DFT results

We ran r2SCAN+rVV10 on the 180° domain wall on (010) in polar orthorhombic (Pca21) ZrO2 (with the tetragonal pattern reversed and the polar layers in register, which is locally Pbca, strained across the polar axis by 0% along a and -3% along b) (remark: not checked against measurements) and found that its wall energy is -62.6 mJ/m², its barrier for the whole wall to move one step (with oxygen crossing the cation plane) is 133.1 mJ/m², its field that removes the barrier for the whole wall to move at 0 K (with oxygen crossing the cation plane) is 7.8 MV/cm, its change in polarization across the wall (with oxygen crossing the cation plane) is 126.9 μC/cm² and its expansion across the wall is -5 pm. When an (010)-oriented 180° domain boundary in polar orthorhombic HfO$_{2}$, space group Pca2_1 (with the tetragonal pattern reversed and the polar layers in register, which is locally Pbca) is calculated with HSE06 on r2SCAN+rVV10 geometries (remark: not checked against measurements), the wall energy is -18.3 mJ/m² and the barrier for the whole wall to move one step (with oxygen staying in its cation tetrahedron) is 540.2 mJ/m². When the 180° wall between polar domains on the (11$\bar{2}$0) plane of wurtzite GaN (armchair domain wall between opposite polarities, -2% biaxial strain transverse to the polar axis) is calculated with LDA on r2SCAN+rVV10 geometries (remark: not checked against measurements), the wall energy is 459 mJ/m² and the barrier for the whole wall to move one step is 382.9 mJ/m². When an (100)-oriented 180° domain boundary in polar orthorhombic Hf$_{0.5}$Zr$_{0.5}$O$_{2}$, space group Pca2_1 (with the tetragonal pattern reversed and the polar layers in register, cations ordered in planes that alternate along c) is calculated with LDA on r2SCAN+rVV10 geometries (remark: not checked against measurements), the wall energy is 262.9 mJ/m² and the barrier for the whole wall to move one step (with oxygen staying in its cation tetrahedron) is 864.3 mJ/m². When the 180° wall between polar domains on the (21$\bar{3}$0) plane of wurtzite AlN (IDB* structure, kink-kink separation 2.5 cells, kink-mediated wall motion using the existing kinks, ε$_{biax}$ = -1% (⊥ polar axis)) is calculated with r2SCAN (remark: not checked against measurements), the wall energy is 292 mJ/m², the barrier for the whole wall to move one step is 222.4 mJ/m² and the change in polarization across the wall is 278.8 μC/cm². We ran r2SCAN+rVV10 on the 180° wall between polar domains on the (10$\bar{1}$0) plane of wurtzite InN (IDB* zigzag inversion domain boundary, +4% biaxial strain perpendicular to the c axis) (remark: not checked against measurements; one structure has almost no gap) and found that its wall energy is 171.9 mJ/m² and its barrier for the whole wall to move one step is 210.6 mJ/m².